Simulation summary

1. diamond cubic Si (space group Fd-3m), Au–H defect pair (Au_Si–H_i), spin-polarized, total moment 1 μB at charge state -1 and 0 μB at charge state -2: DD-r2SCAN (remark: such values missed their lab check) spectral width of the emission at T = 0 K (h⁺ capture, initial q = -2) 0.10 eV
2. monoclinic HfO2 (space group P2_1/c), S atom occupying an O lattice site, O site with 3 Hf ligands, mean bond length 2.08 Å, net spin moment 1 μB when the charge is +5 and 0 μB when it is +4: HSE06 hybrid DFT (remark: it has rearranged away from the named sites; one charge is never the lowest (negative U); the same atoms are lower as another defect; an unsure charge correction; such values missed their lab check) emission FWHM at 0 K for electron capture in charge state +5 0.50 eV
3. zinc-blende Si0.5Ge0.5, C at an interstitial site, ordered-alloy cell, N↑ − N↓ equivalent to 0 μB with defect charge 0 and 1 μB with defect charge -1: r2SCAN meta-GGA (remark: such values missed their lab check) emission FWHM at 0 K for electron capture in charge state 0 0.03 eV, spectral width of the emission at T = 0 K (h⁺ capture, initial q = -1) 0.12 eV
4. α-quartz SiO2, Ir atom occupying a Si lattice site, M_tot = 0 μ_B at q = +1, M_tot = 1 μ_B at q = 0, metastable state at q = 0: HSE06 hybrid DFT (remark: such values missed their lab check) emission FWHM at 0 K for electron capture in charge state +1 0.58 eV, spectral width of the emission at T = 0 K (h⁺ capture, initial q = 0) 0.56 eV
5. beta-Si3N4 (space group P6_3/m), Rh atom occupying a Si lattice site, spin-polarized, total moment 0 μB at charge state +1 and 1 μB at charge state 0: DD-r2SCAN (remark: such values missed their lab check) emission FWHM at 0 K for electron capture in charge state +1 0.52 eV, spectral width of the emission at T = 0 K (h⁺ capture, initial q = 0) 0.51 eV
6. 4H-SiC, Ta at an interstitial site, spin-polarized, total moment 0 μB at charge state +1 and 1 μB at charge state 0: DD-r2SCAN (remark: a lower electronic state was found; such values missed their lab check) emission FWHM at 0 K for electron capture in charge state +1 0.26 eV, spectral width of the emission at T = 0 K (h⁺ capture, initial q = 0) 0.31 eV
7. zinc-blende GaAs, Ga vacancy defect, spin-polarized, total moment 3 μB at charge state 0 and 2 μB at charge state -1: HSE06 hybrid DFT (remark: the spin is unsure; such values missed their lab check) emission FWHM at 0 K for electron capture in charge state 0 0.16 eV
8. baddeleyite (ZrO2), Si atom occupying a Zr lattice site, spin-polarized, total moment 1 μB at charge state -1 and 0 μB at charge state -2: HSE06 hybrid DFT (remark: the host also self-traps holes; such values missed their lab check) spectral width of the emission at T = 0 K (h⁺ capture, initial q = -2) 0.63 eV
9. alpha-Al2O3 (space group R-3c), Sb atom occupying an Al lattice site, spin-polarized, total moment 1 μB at charge state +1 and 0 μB at charge state 0: HSE06 hybrid DFT (remark: one charge is never the lowest (negative U); such values missed their lab check) emission FWHM at 0 K for electron capture in charge state +1 0.75 eV, spectral width of the emission at T = 0 K (h⁺ capture, initial q = 0) 0.69 eV
10. ordered Hf0.5Zr0.5O2 (space group Pc), Ga atom occupying a Hf lattice site, spin-polarized, total moment 1 μB at charge state 0 and 0 μB at charge state -1: HISS (remark: the same atoms are lower as another defect; such values missed their lab check) emission FWHM at 0 K for electron capture in charge state 0 0.57 eV
11. α-Ge, substitutional Cr, spin-polarized, total moment 2 μB at charge state 0 and 3 μB at charge state -1: DD-r2SCAN (remark: may be a broken-symmetry spin state; such values missed their lab check) spectral width of the emission at T = 0 K (h⁺ capture, initial q = -1) 0.08 eV
12. sinoite (Si2N2O), O vacancy defect, spin-polarized, total moment 0 μB at charge state +2 and 1 μB at charge state +1: HSE06 hybrid DFT (remark: one charge is never the lowest (negative U); such values missed their lab check) emission FWHM at 0 K for electron capture in charge state +2 0.68 eV